First-principles data

Q: What does DD-PBE0 give for substitutional N at the O site in low-density amorphous InGaZnO4 (ρ = 5.24 g/cm³) (at an O site with original bond lengths of 1.86 and 1.89 Å (Zn–O) and 2.05 Å (In–O)) (remark: a learned potential made the glass; not checked against measurements, and a related check on crystals missed; one site in one model)?
A: The charge-state transition level (+/-) under the CBM is 1.51 eV and the charge-state transition level (+/-) referenced to the VBM is 2.33 eV.